## Zn$_{2}$C (space group Fm-3m, No. 225)
DFT-LDA results
ΔE$_{f}$: 0.66 eV atom⁻¹

## PdNiCo$_{2}$Si$_{4}$ (space group P1, No. 1), 2 + 2 superlattice
PET-OMat-S (machine-learned potential) results
ΔE$_{f}$: -0.45 eV atom⁻¹

## Al$_{2}$Ti$_{2}$PtRh$_{2}$ (space group R3m, No. 160), 1 + 1 superlattice
PET-OMat-S (machine-learned potential) results
ΔE$_{f}$: -0.88 eV atom⁻¹

## Pb4Cd2Se3S3 (space group Pmmm), 1 + 1 superlattice
PET-OMAD-S (machine-learned potential) results
ΔE$_{f}$: -0.51 eV atom⁻¹